Simulation summary

[HSE06] KYAs2O7 (space group C2): theoretical bandgap energy = 5.9 eV
[HSE06] bismite (Bi2O3): theoretical direct band gap = 3.59 eV [measured: Bi2O3 (β, tetragonal, P-421c): band gap 2.58 eV]